Calculated properties

* monoclinic HfO2(010) between W(110) electrodes, Hf atom (bonded to 5 O at 2.01 to 2.20 Å; 2.7 Å into the monoclinic HfO2(010) from the electrode's outer plane) in a stack: r2SCAN ΔSCF (remark: atoms' shifts narrowly missed their lab check; one small model of the interface; a final state screened by an electron from the metal, up to 1 eV under the poorly screened one; the oxide's binding energies are probably too high) Hf 4f binding energy relative to gas-phase HfF$_{4}$ (solid referenced to the Fermi level, gas to the vacuum level) -9.09 eV
* TiN(001)/a-HfO$_{2}$/TiN(001) stack with 5.2 extra O atoms per nm², Hf atom (bonded to 7 O at 2.04 to 2.35 Å; 2.8 Å from the defect's centre; 3.5 Å into the amorphous HfO2 from the electrode's outer plane) at H on O's site (2.6 Å into the amorphous HfO2 from the electrode's outer plane) in a stack: PBEsol ΔSCF on r2SCAN geometries (remark: atoms' shifts narrowly missed their lab check; one small model of the interface; the stack has a lower, rebuilt form; atoms move off their sites; a final state screened by an electron from the metal, up to 1 eV under the poorly screened one; the oxide's binding energies are probably too high) Hf 4f binding energy relative to gas-phase HfF$_{4}$ (solid referenced to the Fermi level, gas to the vacuum level) -8.31 eV
* amorphous HfO2 between TaN(001) electrodes, Hf atom (bonded to 7 O at 1.98 to 2.62 Å; 3.5 Å into the amorphous HfO2 from the electrode's outer plane) in a stack: LAK ΔSCF on r2SCAN geometries (remark: atoms' shifts narrowly missed their lab check; one small model of the interface; a final state screened by an electron from the metal, up to 1 eV under the poorly screened one; the oxide's binding energies are probably too high) Hf 4f binding energy relative to gas-phase HfF$_{4}$ (solid referenced to the Fermi level, gas to the vacuum level) -7.77 eV
* orthorhombic Hf0.5Zr0.5O2 between TiN(111) electrodes with 5.6 more O per nm², Hf atom (bonded to 6 O at 2.07 to 2.45 Å and 1 C at 2.12 Å; bonded to the added C; 2.8 Å into the orthorhombic Hf0.5Zr0.5O2 from the electrode's outer plane that the polarization points towards) at interstitial C (1.4 Å outside the electrode's outer plane that the polarization points towards) in a stack: r2SCAN ΔSCF (remark: atoms' shifts narrowly missed their lab check; one small model of the interface; the oxide has a head-to-head domain wall; includes a wider rearrangement of the stack; a final state screened by an electron from the metal, up to 1 eV under the poorly screened one; the oxide's binding energies are probably too high) Hf 4f binding energy relative to gas-phase HfF$_{4}$ (solid referenced to the Fermi level, gas to the vacuum level) -8.95 eV
* orthorhombic Hf$_{0.5}$Zr$_{0.5}$O$_{2}$ sandwiched between W(001) electrodes, Hf atom (bonded to 4 O at 2.03 to 2.15 Å and 2 W at 3.18 to 3.39 Å; 2.2 Å into the orthorhombic Hf0.5Zr0.5O2 from the electrode's outer plane that the polarization points towards) in a stack: r2SCAN ΔSCF (remark: atoms' shifts narrowly missed their lab check; one small model of the interface; the oxide's binding energies are probably too high) Hf 4f binding energy relative to gas-phase HfF$_{4}$ (solid referenced to the Fermi level, gas to the vacuum level) -9.35 eV
* Ti$_{3}$AlC(001)/a-HfO$_{2}$/Ti$_{3}$AlC(001) MIM structure, Hf atom (bonded to 5 O at 2.05 to 2.26 Å, 1 Al at 3.07 Å and 1 Ti at 3.16 Å; 2.1 Å into the amorphous HfO2 from the electrode's outer plane) in a stack: r2SCAN ΔSCF (remark: atoms' shifts narrowly missed their lab check; one small model of the interface; the stack's own moments are left out; a final state screened by an electron from the metal, up to 1 eV under the poorly screened one; the oxide's binding energies are probably too high) Hf 4f binding energy relative to gas-phase HfF$_{4}$ (solid referenced to the Fermi level, gas to the vacuum level) -9.79 eV
* orthorhombic HfO$_{2}$(100) slab supported on non-crystalline Al$_{2}$O$_{3}$, mean line of the regular Hf atoms inside the orthorhombic HfO2 in a stack: HSE06 ΔSCF (remark: one small model of the interface) difference of the Hf 4f binding energy from that of gaseous HfF4 (the solid's counted from the valence band maximum of orthorhombic HfO2, and the gas's from the vacuum level) -11.66 eV
* a-HfO$_{2}$/a-SiO$_{2}$ MIM structure (TiN(001) electrodes, added O dose of 1.7 × 10¹⁴ atoms/cm²), Hf atom (bonded to 5 O at 1.97 to 2.27 Å and 1 N at 2.17 Å; 2.2 Å into the amorphous HfO2 from the electrode's outer plane) in a stack: r2SCAN ΔSCF (remark: atoms' shifts narrowly missed their lab check; one small model of the interface; a final state screened by an electron from the metal, up to 1 eV under the poorly screened one; the oxide's binding energies are probably too high) Hf 4f binding energy relative to gas-phase HfF$_{4}$ (solid referenced to the Fermi level, gas to the vacuum level) -9.01 eV
* monoclinic HfO2(010) between Mo(110) electrodes with 5.6 more O per nm², Hf atom (bonded to 7 O at 2.01 to 2.24 Å; 3.2 Å into the monoclinic HfO2(010) from the electrode's outer plane) in a stack: r2SCAN ΔSCF (remark: atoms' shifts narrowly missed their lab check; one small model of the interface; the oxide's binding energies are probably too high) Hf 4f binding energy relative to gas-phase HfF$_{4}$ (solid referenced to the Fermi level, gas to the vacuum level) -8.66 eV
* amorphous HfO$_{2}$ layer contacted on both sides by Pt(111), mean line of the regular Hf atoms 3 to 5.5 Å from the metal in the amorphous HfO2 in a stack: PBEsol ΔSCF on r2SCAN geometries (remark: one small model of the interface; the stack has a lower, rebuilt form; the oxide's binding energies are probably too high) Hf 4f binding energy relative to gas-phase HfF$_{4}$ (solid referenced to the Fermi level, gas to the vacuum level) -9.24 eV
* HfO2 on Ge(001), mean line of the regular Hf atoms inside the amorphous HfO2 in a stack: PBEsol ΔSCF on HSE06 geometries (remark: one small model of the interface) difference of the Hf 4f binding energy from that of gaseous HfF4 (the solid's counted from the valence band maximum of Ge, and the gas's from the vacuum level) -9.17 eV
* a-HfO$_{2}$-coated a-InGa$_{3}$Zn$_{2}$O$_{8}$, mean line of the regular Hf atoms inside the amorphous HfO2 in a stack: r2SCAN ΔSCF on HSE06 geometries (remark: one small model of the interface) Hf 4f binding energy measured from the amorphous InGa$_{3}$Zn$_{2}$O$_{8}$ valence-band maximum minus that of gaseous HfF$_{4}$ measured from the vacuum level -10.82 eV
* HfO2 on Si(001), mean line of the regular Hf atoms inside the amorphous HfO2 in a stack: r2SCAN ΔSCF on HSE06 geometries (remark: one small model of the interface) difference of the Hf 4f binding energy from that of gaseous HfF4 (the solid's counted from the valence band maximum of Si, and the gas's from the vacuum level) -8.69 eV
* HfSiO4 on Si(001), mean line of the regular Hf atoms inside the amorphous HfSiO4 in a stack: HSE06 ΔSCF (remark: one small model of the interface) difference of the Hf 4f binding energy from that of gaseous HfF4 (the solid's counted from the valence band maximum of Si, and the gas's from the vacuum level) -8.24 eV